1. monoclinic-phase HfO$_2$(001) capacitor with Ti$_3$AlC(001) electrodes, Hf atom (bonded to 1 N at 2.06 Å and 5 O at 2.09 to 2.41 Å; bonded to the added N; 2.9 Å into the monoclinic HfO2(001) from the electrode's outer plane) at N on O's site (1.7 Å into the monoclinic HfO2(001) from the electrode's outer plane) in a stack: r2SCAN ΔSCF (remark: atoms' shifts narrowly missed their lab check; one small model of the interface; atoms move off their sites; the stack's own moments are left out; without the defect, a final state screened by an electron from the metal, up to 1 eV under the poorly screened one; a final state screened by an electron from the metal, up to 1 eV under the poorly screened one; the frozen core made Hf's shifts 21% too large in test molecules) Hf 4f core-level shift relative to the same atom in the defect-free structure -0.59 eV
2. ordered Hf$_{0.5}$Zr$_{0.5}$O$_2$ [Pc], hafnium-site scandium complexed with hafnium-site silicon, polar orthorhombic phase, Hf and Zr in alternate (001) planes, charge -1, C1 symmetry, local vibrational mode: the 2nd highest of 3, mainly a stretch of O-Si: r2SCAN meta-GGA (remark: its lab check passed, but had no case like this; the structure may be metastable in r2SCAN) harmonic vibrational frequency 874 cm-1, harmonic vibrational frequency with silicon-30 substituted for the defect's silicon-28 atom 867 cm-1, harmonic vibrational frequency with ¹⁸O substituted for ¹⁶O at an O site 1.65 Å from the defect Si atom 846 cm-1
3. polar orthorhombic (Pca21) ZrO2 with Mg on 6.25% of the cation sites and compensating vacancies on 3.12% of the O sites, (111) film at 0% biaxial strain, one quasi-random Zr30Mg2O62 cell, uniform polarization reversal with the polar and spacer layers swapping roles: DFT (PBEsol) (remark: the same calculation in r2SCAN+rVV10 missed its lab check; real films switch at far lower fields) E$_c$,int from the path's maximum slope, forward direction 6.0 MV/cm, theoretical intrinsic coercivity from the steepest slope of the polarization-reversal path, backward 2.1 MV/cm
4. SrZrO$_3$ perovskite with 2 Nb on Zr sites and 1 strontium vacancy per 8 f.u., lowest-energy configuration found, zero stress, space group P1, pseudocubic axes a ≤ b ≤ c, single-domain response at 0 K and constant strain: DFT-LDA (remark: the same calculation in r2SCAN+rVV10 missed its lab check; the cell is polar, so this may be a frozen ferroelectric's response) smallest principal component of the static permittivity tensor 39.6, intermediate principal value of the static permittivity tensor 48.8, largest principal static dielectric constant 51.0
5. the reaction CH2CC(O)O* + O* → CHCC(O)O* + OH* on Ir(100): harmonic transition-state theory on RPBE//rev-vdW-DF2 log₁₀(k$_1$/s⁻¹), forward step, per site with θ = 1 for each adsorbed reactant, T = 200 °C 0.4, log₁₀(k$_1$/s⁻¹), forward step, per site with θ = 1 for each adsorbed reactant, T = 300 °C 2.5, log₁₀(k$_1$/s⁻¹), forward step, per site with θ = 1 for each adsorbed reactant, T = 400 °C 4.0, log10 of the backward rate constant in site⁻¹ s⁻¹ at 300 °C and unit coverages 0.4
6. amorphous In-Zn oxide (In:Zn = 1:3), O atom (bonded to 4 Zn; 2.85 Å from the defect) at an O vacancy holding one H (charge -1; as H on metal; the missing O was bonded to 1 In and 3 Zn; nearest metals Zn at 1.5 Å, Zn at 1.9 Å, In at 2.2 Å, Zn at 2.7 Å and Zn at 2.9 Å): HSE06 on r2SCAN geometries (remark: such values missed their lab check; a learned potential made the glass; it may ionize in a larger cell; metals trap two of the electrons, and in HSE06 such forms are almost never as stable as charge +1) oxygen-17 quadrupolar coupling C_Q -1.86 MHz
7. hydroxylated bixbyite In$_2$O$_3$(111) with 3.4×10¹⁴ cm⁻² bridging OH groups, reaction O-InMe2* + O → O-InOMe* + Me (ligand's substitution by a radical; following O-H* + InMe3 → O-InMe2* + CH4; the grafted In is bonded to one O and one OH of the surface), surface supercell of 1.78 nm²: ωB97M-V//r2SCAN+rVV10 (remark: not checked against measurements; no saddle was found) energetic span of the reaction path, desorption included (largest rise from any state to a later one) 0.29 eV
8. a Si vacancy near the interface of Si4O5N2 on Si(001), 0.6 Å into the Si from interface 2, at a site bonded to 2 O + 2 Si: HSE06 hybrid DFT (remark: one site in one model; a nearby site is lower; a lower state of another sort isn't counted; the defect moves or rebonds away from this site; includes a wider rearrangement of the stack; its rebonding leaves an atom further out short of a bond; this method missed its lab check) energy of the 0/-2 charge transition level above the valence-band maximum of silicon 1.05 eV, CTL (0/-2) depth below the Si CBM 0.08 eV, 0/-2 CTL referenced to the VBM of amorphous Si$_4$O$_5$N$_2$ 3.26 eV, CTL (0/-2) depth below the a-Si$_4$O$_5$N$_2$ CBM 2.74 eV
9. Ru$_{54}$Mo$_{36}$N$_{10}$ in the amorphous state, melt-and-quench method: DFT (PBEsol) (remark: a learned potential made the glass) density of states at the Fermi level 0.81 states/(eV atom)
10. surface reaction RhO(hfac)(ads) → RhO(ads) + hfac(ads) on Rh(100), hfac: hexafluoroacetylacetonate: RPBE//rev-vdW-DF2 (remark: this method puts whole depositions too far uphill) ΔE$_{rxn}$ (species adsorbed separately) 0.05 eV
11. the aqueous cleavage of the In-O bond of In(OH)2(H2O)-OIn(OH)2(H2O) (a cluster model of In2O3) by oxalic acid, 3 further explicit waters, etchant at 1 mol/L, a path on which the metal first binds the new group: r2SCAN-D4/SMD//B3LYP-D4 (remark: this method missed its lab check; includes the metal's uptake of water; the metal may hold too few waters; forms with a further bridge, which can be much lower, were left out) G(product complex) − G(separated reactants) at 25 °C -124.6 kJ/mol
12. entrance-channel complex of the gas-phase Ti(CH$_3$)Cl$_3$ + H$_2$O$_2$ → Ti(OOH)Cl$_3$ + CH$_4$ protolysis, singlet spin state: ωB97M-V//ωB97X-D3(BJ) (remark: not checked against measurements) H − H(separated reactants) at 298 K -38.8 kJ/mol
13. alpha-quartz O$_2$Si [P3$_2$21], silicon-site silver, μ$_{tot}$(q = +1) = 2 μB, μ$_{tot}$(q = 0) = 1 μB: DD-r2SCAN (remark: the same atoms are lower as another defect; such values missed their lab check) photon energy of vertical emission on electron capture at charge +1, if radiative 6.44 eV, vertical optical transition energy for electron ionization at q = 0 8.97 eV, vertical photoluminescence energy for hole capture at charge 0 1.61 eV, vertical photoionisation energy for hole release from charge state +1 4.14 eV
14. silylation channel of the gas-phase CrO$_2$Cl$_2$ + Si$_2$Cl$_6$ reaction leading to CrO$_2$(SiCl$_3$)Cl + SiCl$_4$: transition-state theory with Eckart tunneling on ωB97M-V//ωB97X-D3(BJ) (remark: not checked against measurements) decadic logarithm of the fraction of reactive collisions in the infinite-pressure limit at 100 °C -37.0, decadic logarithm of the fraction of reactive collisions in the infinite-pressure limit at 200 °C -30.5, decadic logarithm of the fraction of reactive collisions in the infinite-pressure limit at 300 °C -26.2, decadic logarithm of the fraction of reactive collisions in the infinite-pressure limit at 400 °C -23.1
15. w-ZnO with 8.33% Y and 4.17% compensating vacancies on the cation sublattice, zero pressure, one Zn$_{42}$Y$_4$O$_{48}$ SQS: HSE06 on r2SCAN+rVV10 geometries (remark: this method missed its lab check) calculated bandgap energy (counting any defect levels) 2.6 eV
16. HfSiO4 [I41/amd], La on Hf's site next to Y on Hf's site, in its lowest form at each charge: HSE06 hybrid DFT (remark: not checked against measurements) ε(+/0) − E$_v$ 0.25 eV, pressure coefficient of the (+1/0) charge transition level with respect to the valence band edge -2 meV/GPa, ∂(E$_{CBM}$ − ε(+1/0))/∂P 26 meV/GPa
17. indium gallium oxide (amorphous, 1 In per 2 Ga), In atom (neighbours O at 2.12, 2.13, 2.15, 2.15, 2.31 and 2.33 Å; nearest metal Ga at 3.11 Å; 4.89 Å from the defect) at an O vacancy (charge +1; the missing O was bonded to 1 In and 2 Ga; nearest metals Ga at 1.6 Å, In at 1.8 Å, Ga at 2.6 Å, Ga at 3.3 Å and In at 3.4 Å): r2SCAN meta-GGA (remark: not checked against measurements; a learned potential made the glass; this method's Ga and In couplings were 30 to 70% too small in two measured radicals; the isotropic part lacks core polarization; this form is never the stable one in HSE06) ¹¹⁵In isotropic hyperfine coupling constant 41.7 MHz, ¹¹⁵In HFCC (smallest-magnitude principal component) 39.8 MHz, ¹¹⁵In hyperfine coupling tensor principal component (intermediate in magnitude) 40.2 MHz, ¹¹⁵In A-tensor principal value (largest by absolute value) 45.1 MHz
18. gallium zinc oxide (amorphous, 1 Ga per 2 Zn), O atom (bonded to 1 Ga and 2 Zn; to 1 Ga and 3 Zn without the defect; 2.89 Å from the defect) at interstitial H (charge +1; as a hydroxyl; nearest metals Zn at 2.4 Å, Zn at 2.5 Å, Zn at 2.6 Å, Zn at 3.2 Å and Zn at 3.2 Å): r2SCAN meta-GGA (remark: not checked against measurements; a learned potential made the glass; without the cell's charged background, about 0.2 eV higher per unit of positive charge; with the core hole its sign may differ) initial-state O 1s core-level shift (CLS) from the mean O binding energy in the defect-free film -0.29 eV, initial-state O 1s core-level binding energy shift relative to the same atom in the defect-free structure -0.11 eV
19. pristine W(110), Si atom (bonded to 2 H, and to 3 W of the surface) of intact adsorbed Si2H6, at a coverage of 0.88/nm²: r2SCAN ΔSCF on r2SCAN+rVV10 geometries (remark: not checked against measurements; partly dissociated, with a bond stretched by over 18%; at best metastable, as a reacted form is lower) E$_B$(Si 2p3/2) + Φ(adsorbate-free surface) − E$_B$(Si 2p3/2, Si bonded to 3 H and Si in Si$_2$H$_6$ gas) -1.73 eV, Si 2p3/2 BE shift due to initial-state effects (reference: Si attached to 3 H and one other Si in an isolated Si$_2$H$_6$ molecule, after addition of the work function of the surface without adsorbate) 1.41 eV, screening contribution to the Si 2p3/2 binding energy shift with respect to Si bound to 3 H and Si in gaseous Si$_2$H$_6$ (adsorbate-free surface work function added) -3.14 eV
20. wurtzite GaN alloyed with Li and Hf at 4.17% and 8.33% of the cation sites, respectively, no applied stress, one quasirandom Ga$_{42}$Hf$_4$Li$_2$N$_{48}$ supercell, lowest-energy route found for polarity inversion of 48 f.u., path unconstrained: r2SCAN meta-GGA (remark: not checked against measurements) polarisation switching barrier 90.2 meV per formula unit
21. Zn_n (n = 5) on bare rutile-phase TiO$_2$(110), energetically preferred 3D or upright adsorption geometry: r2SCAN+rVV10 (remark: depends on the slab's thickness) minimum Zn–Zn distance within the cluster 2.31 Å, nearest-neighbor distance to a surface O atom 1.93 Å, Bader charge transfer from the cluster to the support (positive when the cluster loses electrons) 1.55 e, μ$_{spin}$(cluster), Hirshfeld 0.0 μ_B, energy to detach the cluster from the support with its shape held frozen (positive if bound) 4.19 eV
22. SiO$_2$/Si(001) stack stretched biaxially by 1.5%, Si atom (bonded to 4 Si at 2.36 to 2.63 Å; 2.1 Å from the defect's centre; 3.4 Å into the Si from the interface) at a Si vacancy (charge -1; spin moment 1 μB; 2.1 Å into the Si from the interface) in a stack: HSE06 hybrid DFT (remark: one small model of the interface; atoms move off their sites) silicon partial atomic charge (IAO scheme, ground state) -0.11 e
23. β-Si$_3$N$_4$(0001) (NH$_2$: 6.0 nm⁻², NH: 6.0 nm⁻²), band of the N-C stretch of CH2 bonded to C and N (mixed with the C-C stretch of CH3 bonded to C; rock of CH3 bonded to C; the lower in wavenumber of 2 such; one mode per cell) at the reacting site before the step N-Hf(NH2)(NEtMe)2* + NH3 → N-Hf(NH2)2(NEtMe)* + HNEtMe (earlier: Hf(NEtMe)4 binds at N-H and loses NEtMe as HNEtMe, then NH3 replaces the grafted group's NEtMe with NH2, releasing HNEtMe), simulation cell of 1.5 nm²: rev-vdW-DF2 average length of the stretching bonds 1.456 Å
24. P_Sc substitutional defect at the Al$_3$Sc(111)/Ru(0001) coincidence-lattice interface, Γ = 1/0.87 atoms/nm², 3:13 interface supercell, twisted by 16.1°, Ru lattice strained 2.7% and 2.7%: RPBE (remark: not checked against measurements; an idealized interface, with no sites tried inside the Ru; the solute relaxes over 1 Å off that site) E$_{seg}$,min (from a substitutional site in bulk Al$_3$Sc, negative if bound) -1.71 eV
25. tetragonal SrTiO3 [I4/mcm], Pt on Ti's site, charge +1, spin 1/2, about C1 symmetry, nucleus: Ti with 6 O at 1.84 to 2.07 Å, 3.98 Å from the atom with the most spin: r2SCAN on HSE06 geometries (remark: hardly checked against measurements for such a metal; some of the distortion may be the host's own; in a test radical the isotropic part was over 25% off the all-electron value) isotropic HFCC of titanium-47 0.97 MHz, ⁴⁷Ti anisotropic hyperfine coupling b (A∥ = a + 2b) 0.02 MHz
26. monoclinic HfO2 [P21/c], Ba on Hf's site next to Ta on Hf's site, charge -2, spin 1/2, about C1 symmetry, nucleus: Ba with 7 O at 2.36 to 2.59 Å, part of the defect, 3.35 Å from the atom with the most spin: DD-PBE0 on HSE06 geometries (remark: the isotropic part lacks core polarization) isotropic ¹³⁷Ba hyperfine coupling a -2.69 MHz, anisotropic ¹³⁷Ba hyperfine parameter b (A∥ = a + 2b) 0.43 MHz
27. amorphous indium gallium zinc oxide with an atomic ratio of In:Ga:Zn = 3:1:1, O atom (neighbours Zn at 2.18 Å (which has 5 O), In at 2.18 Å (5 O), In at 2.19 Å (6 O), In at 2.41 Å (5 O); 3.36 Å from the defect) at an O vacancy with one H 2.8 Å away (charge -1; as H on metal; the missing O was bonded to 3 In and 1 Ga; the metals nearest to the vacant site are Ga at 1.4 Å, In at 2.0 Å, In at 2.5 Å, In at 3.6 Å and Ga at 3.9 Å): r2SCAN meta-GGA (remark: such values missed their lab check; a learned potential made the glass; metals trap two of the electrons, and in HSE06 such forms are almost never as stable as charge +1) oxygen-17 quadrupolar coupling C_Q -2.88 MHz, quadrupolar asymmetry parameter η$_Q$ 0.21
28. indium gallium oxide (amorphous, 2 In per 1 Ga), O atom (bonded to 1 In and 2 Ga at 1.86 to 2.01 Å), melt-quench model no. 6, without defects: HSE06 on r2SCAN geometries (remark: such values missed their lab check; a learned potential made the glass) oxygen-17 quadrupolar coupling C_Q 4.73 MHz
29. ZnInGaO4 [R3m], As on Ga's site, ordered model, charge +2, no free-carrier scattering, averaged over directions: PBEsol (partly with r2SCAN force constants) + T-matrix and Boltzmann transport (remark: the same calculation in r2SCAN missed its lab check on dopants that give free carriers; the defect's scattering is probably a little low; the real, disordered material conducts heat much less well) n$_{defect}$ for a 10% reduction in κ$_L$ at room temperature 1e+20 per cm³
30. 4H-CSi, antisite carbon on the silicon sublattice complexed with carbon-site fluorine, at the hexagonal Si site and the quasi-cubic C site, total magnetic moment 0 μB (charge +3) and 1 μB (charge +2), metastable state of charge +3: r2SCAN meta-GGA (remark: such values missed their lab check) emission linewidth at 0 K for electron capture by the +3 charge state 0.38 eV
31. single-layer WSe$_2$ nanosheet, one impact of a neutral 50 eV Ar atom, perpendicular impact, aimed 1.12 Å laterally from a surface Se at the very top and 1.16 Å from a W atom 1.7 Å beneath the top, 0 K slab, at the instant of greatest force on the projectile: r2SCAN molecular dynamics (remark: one trajectory, not a mean) total force on the impinging particle 46.8 eV/Å, internuclear distance between the projectile and the closest Se atom 1.56 Å, projectile depth coordinate measured from the host's highest atom (positive into the solid) -0.83 Å, projectile KE 27.51 eV
32. amorphous indium gallium zinc oxide with an atomic ratio of In:Ga:Zn = 3:2:1, O atom (bonded to 2 In, 1 Ga and 1 Zn; to 1 In, 1 Ga and 1 Zn without the defect; 2.92 Å from the defect) at an O vacancy holding two H (charge 0; as two H on metals; the missing O was bonded to 1 In, 1 Ga and 1 Zn; nearest metals Ga at 1.8 Å, Zn at 1.9 Å, In at 2.2 Å, Ga at 3.2 Å and Ga at 3.5 Å): r2SCAN meta-GGA (remark: not checked against measurements; a learned potential made the glass; with the core hole its sign may differ) initial-state O 1s core-level shift (CLS) from the mean O binding energy in the defect-free film 0.55 eV, initial-state O 1s core-level binding energy shift relative to the same atom in the defect-free structure 0.15 eV